First-principles data

HSE run on Co1 Pt2 in #141 (remark: doubtful: it includes the strain energy of another functional's geometry) finished: energy of formation = -0.4 eV/atom
GGA-PBEsol run on Co2 Ni1 Pt6 in #69, (010)-oriented surface, 5.6 Å thick layer finished: density of states within about 0.2 eV of the Fermi level = 1.207 states/eV per atom, spin polarisation near the Fermi level = -38.10 %, largest spin moment on one atom = 2.069 μB
r2SCAN+D3(BJ)-ATM run on La1 O6 Sr2 Ta1 in #14, neutral tantalum on the lanthanum site, 40 atoms per supercell (remark: doubtful: the moment doesn't fit the electron count, so bands are partly filled on this k-mesh) finished: net spin moment of the cell = 0.889 μB, largest spin moment on one atom = 0.368 μB
GGA-PBEsol run on Ba1 Ca1 Si1 in #62, (100)-oriented surface, 12.7 Å thick layer (remark: doubtful: the gap is so narrow that the bands may be crossed or inverted) finished: computed smallest direct gap = 0.250 eV
PET-OMat-S+D3(BJ) (machine-learned potential) run on As3 In5 P2 in #119 finished: bulk modulus = 57 GPa
GGA-PBEsol run on Ba3 Nb2 S7 in #139, tantalum-on-niobium substitution, 1 in every 4 substituted finished: density of states within about 0.4 eV of the Fermi level = 0.257 states/eV per atom
MACE-MPA-0 (machine-learned potential) run on Ti8Ir2AgAu in I4/mmm finished: transverse speed of sound in a polycrystal = 2.675 km/s, elastic Debye temperature = 352.0 K
HSE12s run on Sc4S in R-3m, (10-11) surface, 5.8 Å film finished: computed band gap = 0.0 eV
HSE run on Ge3 In1 La2 Pd4 in #115, neutral palladium on the germanium site (4-fold site), 30 atoms per supercell finished: density of states within about 0.4 eV of the Fermi level = 0.507 states/eV per atom
r2SCAN+D3(BJ) run on Ag2 I4 Mn1 in #111, copper-on-manganese substitution, 1 in every 4 substituted finished: lattice constant a = 6.412 Å, lattice constant c = 6.036 Å, mean distance from the doped site to its 4 nearest neighbours = 2.687 Å, change in volume per atom = -1.886 %
mBEEF run on Ag1 Sc4 Zn1 in #123, (110)-oriented surface, 6.9 Å thick layer finished: density of states within about 0.2 eV of the Fermi level = 1.313 states/eV per atom
r²SCAN run on Ag1 B1 F5 in #85, oxygen-on-fluorine substitution (2-fold site), 10% O-doped finished: density of states within about 0.4 eV of the Fermi level = 0.252 states/eV per atom